First-principles data

SnGe8Pb3 (#25)
functional: HSE06
average volume per atom: 28.2 Å^3/atom